Calculated properties

We ran a mean-field microkinetic model on r²SCAN+rVV10//rev-vdW-DF2 (worse than guessing on published processes) on thermal ALD of Rh on Rh(111) from [RhCl(CO)2]2, then chd (doses: 10 Pa for 2 s then 100 Pa for 10 s, with 5 s purges, chd: 1,3-cyclohexadiene) (remark: this model missed its lab check; the model has no sink for the precursor's carbon, so any that stays limits growth; the slab's lower magnetic state isn't used; no growth of Rh, with solid C favoured; that may be false, as this functional puts deposition too far uphill; a gap in growth may be false, as a full layer can jam in the model) and found that its net Rh GPC at 300 °C is 0.072 atoms/nm².